Simulation summary

TiNbRu2, (110)-oriented slab, about 9 Å thick
functional: DFT-PBEsol
remark: doubtful
electronic density of states near the Fermi level (within about 0.2 eV): 0.763 states/eV per atom

Rb2SnO2 (space group P212121), neutral O vacancy (4-fold site), 40-atom cell, from the pure elements
functional: MACE-MPA-0 (machine-learned potential)
formation energy: 4.0 eV

PbZr3O4F6 (space group Fm-3m), point defect O_{i}×, 28-atom cell
functional: DFT-PBEsol
remark: doubtful: the moment doesn't fit the electron count, so bands are partly filled on this k-mesh
computed widest DOS gap near the Fermi level EF: 2.793 eV
computed E_gap (HOMO-LUMO): 0.000 eV

WMo3S6Se2 (space group Cm), Ta substituting for Mo (site 3 of 3), 1 in 6
functional: PBE+D3(BJ)
substitution energy E_sub: -0.4 eV